With DFT-LDA, we obtain for a neutral phosphorus monovacancy in ordered GaP₀.₂₅As₀.₅Sb₀.₂₅ (Amm2) (32-atom supercell, referenced to the pure elements) (remark: doubtful: it includes the strain energy of another functional's geometry) an E_f of 3.45 eV. With HSE, we obtain for a (112̄0)-oriented surface of ordered Mg₀.₂₅Hg₀.₇₅Te (R3m) (t_film = 9.2 Å) a calculated minimum direct band gap of 1.652 eV. With GGA-PBEsol, we obtain for substitutional platinum on the germanium site in A15 Nb₃Ge (1 out of 8) a ΔE_sub of -0.50 eV. With GGA-PBEsol, we obtain for a (0 0 1)-oriented surface of TiNiSi-type MnCoGe (t_film = 3.5 Å) a specific surface energy of 2.26 J/m2. Calculations on the (100) surface of Ta4CS5 (C2/m) (7.3 Å film) with r²SCAN yield a specific surface energy of 0.28 J/m2. With GGA-PBEsol, we obtain for CePd₂Al₃ (P6/mmm) (remark: doubtful) a density of electronic states g(E) within roughly 0.4 eV on either side of the Fermi level of 1.690 states/eV per atom. Calculations on Pt₂Pd₃Cu (P4/mmm) with EAM (force field) yield a bulk modulus K of 200 GPa. With PET-OMat-S (machine-learned potential), we obtain for SrZn₂In (R3m) a bulk modulus K of 38 GPa.